TaNi₄Pt [No. 216]; r2SCAN+SOC; m_orb(Ni) for M ∥ a: 0.012 μB; m_orb(Pt) for M ∥ a: 0.013 μB